First-principles data

| Formula | System | Method | Remark | Result |
|---|---|---|---|---|
| graphite(0001) | one impact of a neutral 14 eV Ar atom, incident at 60° from the normal, on a line that passes 1.80 Å from C at the top and 0.95 Å from C at the top, slab at 0 K | r2SCAN molecular dynamics | not checked against measurements; one trajectory, not a mean | final number of broken substrate bonds 0.00 |
| initially bare Si(100), with buckled dimers (p(2×2)), after adding 13.5 F per nm² | one impact of a neutral 25 eV Ar atom, incident along the normal, on a line that passes 1.99 Å from F 0.9 Å above the top and 1.23 Å from F 0.2 Å below the top, slab at 0 K | r2SCAN molecular dynamics | not checked against measurements; one trajectory, not a mean | number of the slab's bonds left broken (between the atoms that remain, after relaxing) 4; number of new bonds in the slab (between the atoms that remain, after relaxing) 3 |
| Pt(111) without adsorbates | one impact of a neutral 6.8 eV Xe atom, 45° off-normal incidence, aimed along a line 1.53 Å from one top-layer Pt atom and 1.54 Å from another, substrate temperature 0 K | r2SCAN molecular dynamics | not checked against measurements; one trajectory, not a mean | final number of broken substrate bonds 0.00 |